Calculated properties

- rhombohedral Ru2Co2NiSi10 (space group R3m), +3% biaxial (0001) strain at constant perpendicular cell length: r2SCAN meta-GGA theoretical Eg 0.00 eV
- 1T-WTe2: HSE06 hybrid DFT theoretical Eg 0.00 eV; vs lab value: WTe2 (1T'): band gap = 0.06 eV (monolayer, film, epitaxial, approximate, spin-orbit gap, STS and ARPES)
- hexagonal ordered Sn1.5Si1.5P4 (space group P-6), at 1 GPa: PBE+D3(BJ) theoretical Eg 0.00 eV
- rhombohedral Ru2PtPdSi8 (space group R3m), at 6 GPa: DFT (PBEsol) theoretical Eg 0.00 eV